Computed values

With r2SCAN meta-GGA, we obtain for the Hf-Ta-Rh compound Hf2TaRh5 (Pbam, orthorhombic) a mean interband ε2 from 800 to 2500 nm of 43.